r²SCAN gives tetragonal TiPdPtCu (space group I-4m2) (remark: metallic, and in good metals electrons carry most of the heat) a bulk over shear modulus of 2.40, a longitudinal sound speed of 5.15 km/s, a transverse sound speed of 2.66 km/s, a mean sound speed of 2.98 km/s, a Debye temperature of 367 K and a minimum lattice thermal conductivity of 1.0 W/(m K).